Ca3Ga2Si3O12 (Ia-3d), at 600 K by DFT-r2SCAN -> frequency below which phonons contribute 50% of κL 65 cm⁻¹, frequency below which phonons contribute 90% of κL 217 cm⁻¹
CaAuSi (P-6m2, #187) by DFT-r2SCAN -> principal component of the electric field gradient at the gold site 42.4 ×10²¹ V/m², η of the EFG at Au 0.00
W2RuIr (Pmma) by DFT-r2SCAN -> η of the EFG at Ru 0.18, principal component of the electric field gradient at the iridium site -1.67 ×10²¹ V/m², η of the EFG at Ir 0.31
LaIr5 on top of 4H-SiC(0001) by DFT-r2SCAN -> interface energy per unit area -0.35 J/m2
CaCoRu2B2 (Cmmm) by DFT-r2SCAN -> size of the Co NMR quadrupolar coupling CQ 117 MHz, highest ν_NQR(Co) 24.7 MHz, principal component of the electric field gradient at the ruthenium site 6.76 ×10²¹ V/m², η of the EFG at Ru 0.36, size of the Ru NMR quadrupolar coupling CQ 75.2 MHz, highest ν_NQR(Ru) 22.0 MHz
hexagonal gallium(III) sulfide (P61, #169), electrons by HSE06 + SOC -> thermoelectric power at 900 K and a carrier density of 1e+18 cm⁻³ -493 μV K⁻¹, thermoelectric power at 900 K and a carrier density of 1e+19 cm⁻³ -300 μV K⁻¹, thermoelectric power at 900 K and a carrier density of 1e+20 cm⁻³ -146 μV K⁻¹, thermoelectric power at 900 K and a carrier density of 1e+21 cm⁻³ -90 μV K⁻¹
La2MgNiO6 (R-3, #148), Mg-on-Ni antisite defect, in the growth limit that most favours this defect by r²SCAN with HSE06 band edges -> defect formation enthalpy with the Fermi energy at midgap 2.26 eV
BiMnO3 (C2/c) by HSEsol -> spin moment at the Mn site 3.31 Bohr magnetons; vs experiment: BiMnO3 (monoclinic perovskite, C2): ordered moment 3.2 μB (for Mn, 20 K, neutron powder diffraction)